Mo(CO)5* dissociating to Mo(CO)4* + CO* on Mo/Si-terminated tetragonal MoSi2 (110) by harmonic transition-state theory on RPBE//rev-vdW-DF2 (remark: a ligand is bound by another atom than usual; the barrier may be far too high, as the path may not begin at the reactant's lowest pose; no saddle, as the path falls straight to the products) → log10 of the reverse rate constant in s⁻¹ at 300 °C, per site at unit coverages 4.1
HCN* → CN* + H* step on an Ir(111) surface pre-dosed with 6.8 CN per nm², surface cell area 1.03 nm² by harmonic transition-state theory on RPBE//rev-vdW-DF2 (remark: the layer rearranges into a higher form than its reference, and a lower one may exist; the barrier may be too high, as the path starts above the reactants' lowest state; the search may have missed a lower arrangement of the layer) → log10 of the reverse rate constant in s⁻¹ at 300 °C, per site at unit coverages 10.1
reaction AlH(CH3)2* → AlH(CH3)* + CH3* on Al/Ni-terminated NiAl(110) precovered with 2.4 dmap per nm², 1.64 nm² cell, dmap: 1-dimethylamino-2-propoxide by harmonic transition-state theory on r2SCAN+rVV10//rev-vdW-DF2 (remark: the same calculation in rev-vdW-DF2 missed its lab check on clean surfaces' barriers; the layer rearranges into a lower form than its reference; the layer has a lower arrangement that the search missed) → log10 of the reverse rate constant in s⁻¹ at 300 °C, per site at unit coverages 2.6
bond-breaking step CH3CH2OH* → CH3CH2O* + hydrogen adatom on ruthenium (0001) with a preadsorbed CO density of 9.8 nm⁻², surface cell area 1.02 nm² by harmonic transition-state theory on RPBE//rev-vdW-DF2 (remark: the barrier may be too high, as the path starts above the reactants' lowest state) → log10 of the reverse rate constant in s⁻¹ at 300 °C, per site at unit coverages 4.2
reaction MoCp2Cl2* + B* → MoCp2Cl* + BCl* on Mo(110) by harmonic transition-state theory on rev-vdW-DF2 (remark: this method missed its lab check on barriers; an adsorbate's ring lies on the surface, and has nearly left its metal; the barrier may be far too high, as the path may not begin at the reactant's lowest pose) → log10 of the reverse rate constant in s⁻¹ at 300 °C, per site at unit coverages -23.5
decomposition of Si3H8* to SiH3SiHSiH3* + H* over silicon-terminated tetragonal WSi2(112) with preadsorbed oxygen (12.9 atoms/nm²), surface cell area 1.24 nm² by harmonic transition-state theory on r2SCAN+rVV10//rev-vdW-DF2 (remark: the same calculation in rev-vdW-DF2 missed its lab check on clean surfaces' barriers; the surface itself rearranges; may include a further rebuilding of the surface) → log10 of the reverse rate constant in s⁻¹ at 300 °C, per site at unit coverages -1.1, base-10 logarithm of the reaction probability per incident gas molecule at 300 °C, if not blocked by the layer -9.0
reaction Rh(EtCp)(cod)* → Rh(cyclo[CH2CH2CHCHCH2CHCHCH])(EtCp)* + H* on Rh(211), cod: 1,5-cyclooctadiene by harmonic transition-state theory on RPBE//rev-vdW-DF2 (remark: an adsorbate's ring lies on the surface, and has nearly left its metal) → log10 of the reverse rate constant in s⁻¹ at 300 °C, per site at unit coverages 0.9
dissociation of Mo(HCl)(NH)* into Mo(NH)* and HCl* on Mo/N-terminated β-Mo2N(001) by harmonic transition-state theory on rev-vdW-DF2 (remark: this method missed its lab check on barriers; the program warned about an electronic state) → log10 of the reverse rate constant in s⁻¹ at 300 °C, per site at unit coverages 9.7
SiI3N(C(CH3)(NCH3))(CH3)* → SiI2N(C(CH3)(NCH3))(CH3)* + I* over NiSi(010), Ni/Si termination, axes b < a < c by harmonic transition-state theory on optB88-vdW//rev-vdW-DF2 (remark: the same calculation in rev-vdW-DF2 missed its lab check on barriers) → log10 of the reverse rate constant in s⁻¹ at 300 °C, per site at unit coverages -2.5, reactive sticking coefficient at 300 °C (log10) 0.0
reaction Si2H6* → 2 SiH3* on Co/Si-terminated CoSi(100) precovered with 1.9 (EtCp) per nm², surface cell area 1.56 nm² by harmonic transition-state theory on optB88-vdW//rev-vdW-DF2 (remark: the same calculation in rev-vdW-DF2 missed its lab check on clean surfaces' barriers; the barrier may be too high, as the path starts above the reactants' lowest state; a lower path, on which other bonds change too, may exist) → log10 of the reverse rate constant in s⁻¹ at 300 °C, per site at unit coverages -0.2, base-10 logarithm of the reaction probability per incident gas molecule at 300 °C, if not blocked by the layer 0.0
the reaction ScI* + H* → Sc* + HI* on Sc/Si-terminated ScSi(010) (axes c < a < b) by harmonic transition-state theory on r2SCAN+rVV10//rev-vdW-DF2 (remark: the same calculation in rev-vdW-DF2 missed its lab check on barriers; the saddle is mainly another motion than the bond's breaking) → log10 of the reverse rate constant in s⁻¹ at 300 °C, per site at unit coverages 12.9
reaction AlH2(dmap)* → AlH(dmap)* + H* on Al/Cu-terminated θ-CuAl2(101), dmap: 1-dimethylamino-2-propoxide by harmonic transition-state theory on optB88-vdW//rev-vdW-DF2 (remark: the same calculation in rev-vdW-DF2 missed its lab check on barriers; the path may not begin at the reactant's pose) → log10 of the reverse rate constant in s⁻¹ at 300 °C, per site at unit coverages 7.2, reactive sticking coefficient at 300 °C (log10) 0.0